Computed values

When substitutional nitrogen on the silicon site in the vicinity of the polar-face 4H-SiC/SiO2 interface (0.6 Å into the 4H-SiC from interface 2, the C face, (000-1), of 4H-SiC against SiO2, at a site bonded to 4 C) is calculated with DFT-r2SCAN (remark: one site in one model; one charge is only metastable; includes a wider rearrangement of the stack; the same calculation in HSE06 missed its lab check), the thermodynamic charge-state transition energy (-1/-2) measured from the valence band top of 4H-SiC is 3.80 eV, the thermodynamic charge-state transition energy (-1/-3) measured from the valence band top of 4H-SiC is 3.73 eV and the thermodynamic charge-state transition energy (-2/-3) measured from the valence band top of 4H-SiC is 3.66 eV.